Computed values

Crystal  Symmetry  experimental value  Functional  Remark  Result
cubic NbC  -  density = 7.82 g/cm³ (cubic, theoretical (fully dense)), a = 4.5 Å (fcc)  PBE  -  calculated density 7.736 g cm⁻³; average nearest-neighbor distance ⟨dNN⟩ 2.241 Å; unit cell dimension a 4.483 Å; C-site bond length averaged over the 6 nearest neighbours 2.241 Å
Pb₂CGe  #115  -  PBEsol  -  calculated density 8.388 g cm⁻³; average nearest-neighbor distance ⟨dNN⟩ 2.453 Å; unit cell dimension a 4.004 Å; Pb-site bond length averaged over the 2 nearest neighbours 2.370 Å
FeNbO₂Se₂  #65  -  PBEsol  not the ground state  calculated density 6.025 g cm⁻³; average nearest-neighbor distance ⟨dNN⟩ 2.159 Å; unit cell dimension a 6.831 Å; b-axis lattice constant 8.961 Å; lattice parameter c 3.050 Å; Fe-site bond length averaged over the 2 nearest neighbours 2.135 Å
beta-Ti  -  density = 4.35 g/cm³ (β (bcc)), a = 3.313 Å (β, bcc, high-temperature phase)  PBE  -  calculated density 4.632 g cm⁻³; average nearest-neighbor distance ⟨dNN⟩ 2.814 Å; unit cell dimension a 3.250 Å; Ti-site bond length averaged over the 8 nearest neighbours 2.814 Å